First-principles data

K2Cu2NpTe4 (space group C2/m, monoclinic) was studied in r2SCAN+rVV10, where its sizes of spin moments (with spin-orbit coupling, Np) equals 3.18 μB.

Ta2VMo (space group Fm-3m) was studied in r²SCAN, where its sizes of spin moments (with spin-orbit coupling, V) equals 1.56 μB.

Within r2SCAN+rVV10, K2UPuS4 (space group P2/m, monoclinic) is found to have a sizes of spin moments (with spin-orbit coupling, U) of 2.32 μB, a sizes of spin moments (with spin-orbit coupling, Pu) of 4.67 μB and a net spin moment (with spin-orbit coupling) of 7.73 μB per formula unit.

Within r2SCAN+rVV10, CsMnSbS3 (space group Cmcm) is found to have a sizes of spin moments (with spin-orbit coupling, Mn) of 4.06 μB.

Na2PbPuF8 (space group Pmmm, orthorhombic) was studied in r²SCAN, where its sizes of spin moments (with spin-orbit coupling, Pu) equals 3.40 μB and its net spin moment (with spin-orbit coupling) equals 3.85 μB per formula unit.

MgPu2I6 (space group C2/m, monoclinic) was studied in r2SCAN+rVV10, where its sizes of spin moments (with spin-orbit coupling, Pu) equals 5.20 μB and its net spin moment (with spin-orbit coupling) equals 11.74 μB per formula unit.

Ni9RhPt2 (space group P4/mmm, tetragonal) was studied in r²SCAN, where its sizes of spin moments (with spin-orbit coupling, Ni) equals 0.93 μB, its sizes of spin moments (with spin-orbit coupling, Rh) equals 0.90 μB, its sizes of spin moments (with spin-orbit coupling, Pt) equals 0.36 μB and its net spin moment (with spin-orbit coupling) equals 9.39 μB per formula unit.

Within r2SCAN+U, Sr2LuUO6 (space group Fm-3m, cubic) is found to have a sizes of spin moments (with spin-orbit coupling, U) of 0.82 μB.

Within r2SCAN+U+rVV10, TlMnVCl6 (space group C2, monoclinic) is found to have a sizes of spin moments (with spin-orbit coupling, Mn) of 4.48 μB, a sizes of spin moments (with spin-orbit coupling, V) of 1.77 μB and a net spin moment (with spin-orbit coupling) of 7.00 μB per formula unit.

Within r²SCAN, β-uranium disilicide (space group P6/mmm, hexagonal) is found to have a sizes of spin moments (with spin-orbit coupling, U) of 1.89 μB.

Bi2Cu5B4O14 (space group P-1, triclinic) was studied in r²SCAN, where its sizes of spin moments (with spin-orbit coupling, Cu) equals 0.66 μB and its net spin moment (with spin-orbit coupling) equals 1.00 μB per formula unit.

Ni2Pt6Al (space group P42/mnm, tetragonal) was studied in r²SCAN, where its sizes of spin moments (with spin-orbit coupling, Ni) equals 0.87 μB, its sizes of spin moments (with spin-orbit coupling, Pt) equals 0.13 μB and its net spin moment (with spin-orbit coupling) equals 2.32 μB per formula unit.